First-principles data

DFT (r2SCAN) predicts that AgPdZr2F11 [C2/m] has a formation energy of -3.1 eV/atom.
As measured, Sc2O3 (Ia-3) has a formation enthalpy of -1910.6 kJ/mol. DFT (r2SCAN) gives Sc2O3 [R-3c] (no spin) a formation energy of -3.8 eV/atom.
HSEsol predicts that Sc2Ti2O7 [C2/m] has a formation energy of -3.5 eV/atom.
DFT (r2SCAN) predicts that LaRhGa3 [Cmcm] has a formation energy of -0.8 eV/atom.
DFT (r2SCAN) gives CaBi4O9 [P2/c] a formation energy of -1.4 eV/atom.
r2SCANh predicts that BiGa7Al24N32 [Cm] has a formation energy of -1.3 eV/atom.
r2SCAN+rVV10 gives Li3Hg3Sn [Cmmm] a formation energy of -0.3 eV/atom.
DFT (r2SCAN) predicts that Sr7Os4O19 [C2/m] has a formation energy of -2.2 eV/atom.
DFT (r2SCAN) gives Mn2Fe3Co6Ge [Immm] a formation energy of -0.2 eV/atom.
DFT (r2SCAN) predicts that Tl3BSe3 [P2_1/m] has a formation energy of -0.4 eV/atom.
r2SCANh predicts that SrMg8Cd3S12 [P1] has a formation energy of -1.5 eV/atom.
hybrid DFT (HSE06) gives BaSrHfSnO6 [F-43m] a formation energy of -2.9 eV/atom.
r2SCAN+rVV10 predicts that Rb4SBr2 [I4_1/amd] has a formation energy of -1.6 eV/atom.
r2SCAN+rVV10 predicts that Sc4C3 [I-43d] has a formation energy of -0.7 eV/atom.
Experimentally, NbFe2 (P63/mmc) has a formation enthalpy of -61.4 kJ/mol (C14). DFT (r2SCAN) predicts that C14 Laves phase NbFe2 [P63/mmc] has a formation energy of 0.0 eV/atom.
DFT (r2SCAN) gives Rh5Ga2Si [Pbam] a formation energy of -0.7 eV/atom.